Computed values

r2SCAN meta-GGA gives Ta3Ge4Si2 (C222) (-2% uniaxial strain along [001]) a mean density of states in a window of roughly ±0.2 eV centred on EF of 0.334 states/eV per atom, an energy difference ΔE with respect to the unstrained lattice of 8.859 meV/atom and a uniaxial stress (+ tensile, − compressive) of -9.167 GPa. rev-vdW-DF2 predicts that InGaSe2 (I4cm) has a mean density of states in a window of roughly ±0.2 eV centred on EF of 0.130 states/eV per atom and an energy difference ΔE with respect to the P3m1 phase of 0.25 meV/atom. DFT-LDA predicts that a sheet of Sn2Cd2P2IBr (on the lattice of Sn2Ge2P2IBr) has a mean density of states in a window of roughly ±0.2 eV centred on EF of 0.196 states/eV per atom. r2SCAN meta-GGA predicts that Co4HfZrSi4 (Cmmm) (+3% uniaxial strain along [010], other dimensions held) has a mean density of states in a window of roughly ±0.2 eV centred on EF of 0.455 states/eV per atom.